First-principles data

compound & space group & theory & result \\
\hline
black orthorhombic CsPbI3 & - & M06-SX & theoretical bandgap 3.5 eV \\
Ga2 Mg3 O6 & R3m & GW (G₀W₀@HSE06) & theoretical smallest valence-to-conduction band gap at the same k-point 5.199 eV \\
Na4Cr2O5 & Fddd & r²SCAN & magnetic moment per atom 0.0 μB/atom \\
Rh1 V1 & Pmma & r²SCAN & formation energy per atom -0.4 eV per atom \\